Calculated properties

r2SCAN+rVV10 run on chromium(110) deposited on sodium chloride (110) (rock salt type) (remark: this method failed a lab check: a work of adhesion's change between two substrates) finished: work of separation = 0.70 J m⁻², effective work of adhesion min(W_sep, 2γ_metal) = 0.70 J m⁻², angle of contact = 141 degrees
r2SCAN+rVV10 run on hexagonal tungsten mononitride (0001) with a fcc palladium(111) overlayer finished: work of separation = 6.31 J m⁻², shortest interatomic distance across the interface = 2.67 Å, ΔΦ (Pd relative to WN) = -0.08 eV
r2SCAN+rVV10 run on copper(001) deposited on hafnium oxide (101) (tetragonal zirconia structure) (remark: this method failed a lab check: a work of adhesion's change between two substrates) finished: work of separation = 1.08 J m⁻², effective work of adhesion min(W_sep, 2γ_metal) = 1.08 J m⁻², angle of contact = 118 degrees
r2SCAN+rVV10 run on tetragonal zirconia(001) with a tetragonal Hf3Ge2(100) overlayer (remark: this method failed a lab check: work of separation) finished: work of separation = 2.07 J m⁻²
r2SCAN+rVV10 run on rock-salt strontium polonide (100) with a tetragonal hafnium dihydride (112) overlayer (remark: this method failed a lab check: work of separation) finished: work of separation = 1.28 J m⁻²
r2SCAN+rVV10 run on strontium(001) deposited on carbon(110) (diamond structure) (remark: this method failed its lab check) finished: work of separation = 2.37 J m⁻², effective work of adhesion min(W_sep, 2γ_metal) = 0.84 J m⁻², angle of contact = 0 degrees
r2SCAN+rVV10 run on cubic gallium antimonide (110) with a rhombohedral thallium antimony telluride (10-14) overlayer finished: work of separation = 0.64 J m⁻², shortest interatomic distance across the interface = 2.70 Å, interface dipole = -0.30 eV
r2SCAN+rVV10 run on rhombohedral RbHoSe2(10-14) with a hexagonal Zr5Si3(10-11) overlayer (remark: this method failed a lab check: work of separation) finished: work of separation = 1.37 J m⁻²
r2SCAN+rVV10 run on tetragonal platinum(II) sulfide (110) with a tetragonal HgCdTe2(100) [zincblende (110)] overlayer finished: work of separation = 0.80 J m⁻², shortest interatomic distance across the interface = 2.52 Å, interface dipole = -0.78 eV
r2SCAN+rVV10 run on δ-Ni2Si(101) with an orthorhombic SrSn(010) overlayer finished: work of separation = 1.63 J m⁻², shortest interatomic distance across the interface = 2.65 Å, ΔΦ (SrSn relative to Ni2Si) = -2.75 eV
r2SCAN+rVV10 run on Fm-3m NiSi2(111) on Fm-3m HgF2(111) (remark: this method failed a lab check: work of separation) finished: work of separation = 2.03 J m⁻²
r2SCAN+rVV10 run on Cmc21 SrBi2Ta2O9(100) on Cmc21 Bi2GeO5(100) finished: work of separation = 2.48 J m⁻², shortest interatomic distance across the interface = 2.31 Å, interface dipole = 0.27 eV